First-principles data

[PBEsol+DMFT] Ba2PdAg3Ga4 (P-4m2): largest lasting moment of a d shell in the paramagnet = 0.014 μB, largest instantaneous moment of a d shell = 0.659 μB, mass enhancement of the quasiparticles = 1.001
[SOGGA] ordered Hf₁.₅Zr₀.₅NbVN₄ (P1): energy of formation = -1.6 eV/atom